Crystal  Case  Method  Remark  Highest occupied state relative to that of the ferroelectric Pca2_1 phase (anion alignment) [eV]  Conduction-band offset relative to the polar Pca21 phase (anion-aligned) [eV]
(Y, V)-codoped t-ZrO2 (P42/nmc) with dopants on 9.38% and 9.38% of cation sites, respectively  fully relaxed, single Zr26Y3V3O64 SQS  HSE06 on r2SCAN+rVV10 geometries  not checked against measurements; the polar phase is strongly distorted  0.03  0.18
(Al, V):HfO2, antipolar orthorhombic Pbca, Al/(all cations) = 9.38%, V/(all cations) = 9.38%  fully relaxed, single Hf26Al3V3O64 SQS  HSE06 on r2SCAN+rVV10 geometries  not checked against measurements  0.13  0.08
Hf0.5Zr0.5O2 in the orthorhombic Pbcn structure with 12.5% Al and 6.25% W substitution on the cation sublattice  fully relaxed, single Hf13Zr13Al4W2O64 SQS  HSE06 on r2SCAN+rVV10 geometries  not checked against measurements  -0.10  0.09
Pbcn-phase HfO2 supercell with substitutional doping of 3.12 Sc per 100 cations and 1.56 H per 100 anions  fully relaxed, single Hf31ScO63H SQS  HSE06 on r2SCAN+rVV10 geometries  not checked against measurements  -0.35  0.08
antipolar orthorhombic ZrO2 (Pbca) with 3.12% C substitution on the anion sublattice and 3.12% compensating vacancies on the O sublattice  no external stress, supercell composition Zr32C2O60  HSE06 on r2SCAN+rVV10 geometries  not checked against measurements  0.02  -0.01
non-polar orthorhombic (Pbcn) Hf0.75Zr0.25O2 with Al on 6.25% of the cation sites and compensating vacancies on 1.56% of the O sites  stress-free, one quasi-random Hf23Zr7Al2O63 cell  HSE06 on r2SCAN+rVV10 geometries  not checked against measurements  -0.26  -0.05
monoclinic (P21/c) HfO2 with Si on 6.25% of the cation sites and Sn on 6.25% of the cation sites  stress-free, one quasi-random Hf28Si2Sn2O64 cell  HSE06 on r2SCAN+rVV10 geometries  not checked against measurements; the polar phase is strongly distorted  0.02  -0.23